[r2SCAN] KGeVS3 (space group P21/m): net magnetic moment μ = 0.33 μ_B/atom
[r²SCAN+rVV10] Au(SeH)Se (space group C2/m): Re(ε) at 633 nm = 8.4, imaginary part of the dielectric function at 633 nm = 23
[r2SCAN] Sc10Sn3Te3 (space group P-62m): local magnetic moment on Sn = -0.03 Bohr magnetons
[r2SCAN] ZnTiSb2O6 (space group Pm), 121Sb Mössbauer spectrum: average isomer shift relative to InSb = -4.85 mm/s
[r²SCAN+rVV10] Sr2PdSb3 (space group Pmm2), 121Sb Mössbauer spectrum: average isomer shift relative to InSb = -0.83 mm/s
[r2SCAN] Tc6PdPt (space group P-6m2): maximum ρλ over the transport axes = 14.2 ×10⁻¹⁶ Ω m²
[r²SCAN+U] BaMnSnF6 (space group P3): electron effective mass in the ab plane = 0.81 m_0, effective mass of electrons along the crystallographic c axis = 1.1 m_0
[r2SCAN] Ti8Sb (space group I4/mmm): interband part of Im ε(ω) at a photon energy of 3 eV = 17, interband part of Im ε(ω) at a photon energy of 5 eV = 5.9